Calculated properties

At the r2SCAN level, ReAlGe (space group I4mm) (at 600 K) shows a third-order force as a percentage of the second-order force for classical thermal displacements of 16, a four-phonon scattering as a percentage of all scattering of heat-carrying phonons of 9 and a coherence contribution to lattice thermal conductivity in percent of 1.
According to r2SCAN, MgHgO2 (space group R-3m) (at 300 K) has a third-order force as a percentage of the second-order force for classical thermal displacements of 17, a four-phonon scattering as a percentage of all scattering of heat-carrying phonons of 8 and a coherence contribution to lattice thermal conductivity in percent of 1.
At the r2SCAN level, ScAlWO6 (space group P-31c) (at 600 K) shows a third-order force as a percentage of the second-order force for classical thermal displacements of 19, a four-phonon scattering as a percentage of all scattering of heat-carrying phonons of 7 and a coherence contribution to lattice thermal conductivity in percent of 22.
At the r2SCAN+rVV10 level, BiScSe3 (space group R3m) (at 300 K) shows a third-order force as a percentage of the second-order force for classical thermal displacements of 19, a four-phonon scattering as a percentage of all scattering of heat-carrying phonons of 6 and a coherence contribution to lattice thermal conductivity in percent of 2.
At the r2SCAN+U level, CrGeWO6 (space group P42nm) (at 600 K) shows a third-order force as a percentage of the second-order force for classical thermal displacements of 18, a four-phonon scattering as a percentage of all scattering of heat-carrying phonons of 5 and a coherence contribution to lattice thermal conductivity in percent of 6.
According to r2SCAN+U, BaMn(SeO4)2 (space group R-3) (at 600 K) has a third-order force as a percentage of the second-order force for classical thermal displacements of 22, a four-phonon scattering as a percentage of all scattering of heat-carrying phonons of 21 and a coherence contribution to lattice thermal conductivity in percent of 39.
According to r2SCAN, Ru7B3 (space group P63mc) (at 300 K) has a third-order force as a percentage of the second-order force for classical thermal displacements of 17, a four-phonon scattering as a percentage of all scattering of heat-carrying phonons of 5 and a coherence contribution to lattice thermal conductivity in percent of 9.
At the r2SCAN+U level, AgCoInF6 (space group P-31c) (at 300 K) shows a third-order force as a percentage of the second-order force for classical thermal displacements of 23, a four-phonon scattering as a percentage of all scattering of heat-carrying phonons of 17 and a coherence contribution to lattice thermal conductivity in percent of 25.
According to r2SCAN+U, SrMgNi(PO4)2 (space group P-1) (at 600 K) has a third-order force as a percentage of the second-order force for classical thermal displacements of 18, a four-phonon scattering as a percentage of all scattering of heat-carrying phonons of 18 and a coherence contribution to lattice thermal conductivity in percent of 37.
According to r2SCAN, TaRuAs (space group F-43m) (at 300 K) has a third-order force as a percentage of the second-order force for classical thermal displacements of 11, a four-phonon scattering as a percentage of all scattering of heat-carrying phonons of 2 and a coherence contribution to lattice thermal conductivity in percent of 0.00.
According to r2SCAN, Ba2Nb2O7 (space group C2/m) (at 300 K) has a third-order force as a percentage of the second-order force for classical thermal displacements of 16, a four-phonon scattering as a percentage of all scattering of heat-carrying phonons of 26 and a coherence contribution to lattice thermal conductivity in percent of 15.
At the r2SCAN+rVV10 level, orthorhombic SiS2 (at 600 K) shows a third-order force as a percentage of the second-order force for classical thermal displacements of 21, a four-phonon scattering as a percentage of all scattering of heat-carrying phonons of 29 and a coherence contribution to lattice thermal conductivity in percent of 3.
At the r2SCAN+U level, ZnNiTiO4 (space group Imma) (at 300 K) shows a third-order force as a percentage of the second-order force for classical thermal displacements of 17, a four-phonon scattering as a percentage of all scattering of heat-carrying phonons of 11 and a coherence contribution to lattice thermal conductivity in percent of 5.
According to r2SCAN, Sr3PtO6 (space group R-3) (at 600 K) has a third-order force as a percentage of the second-order force for classical thermal displacements of 22, a four-phonon scattering as a percentage of all scattering of heat-carrying phonons of 8 and a coherence contribution to lattice thermal conductivity in percent of 16.
At the r2SCAN level, CuRu2(P2O7)2 (space group P-1) (at 600 K) shows a third-order force as a percentage of the second-order force for classical thermal displacements of 19, a four-phonon scattering as a percentage of all scattering of heat-carrying phonons of 34 and a coherence contribution to lattice thermal conductivity in percent of 28.
At the r2SCAN level, HfTiSnO6 (space group P42nm) (at 600 K) shows a third-order force as a percentage of the second-order force for classical thermal displacements of 20, a four-phonon scattering as a percentage of all scattering of heat-carrying phonons of 12 and a coherence contribution to lattice thermal conductivity in percent of 20.